We ran r2SCAN on HSE06 geometries on the Sc-Cl pair (Sc_Zr–Cl_O) in monoclinic zirconium(IV) oxide (-1 charge state, spin-1/2, at the O site with 3 Zr neighbors at an average distance of 2.09 Å, near-C1 symmetry) and found that its sum of Cl atomic spin populations is 0.01 electrons, its sum of O atomic spin populations is 0.28 electrons, its sum of Sc atomic spin populations is 0.00 electrons and its sum of Zr atomic spin populations is 0.70 electrons.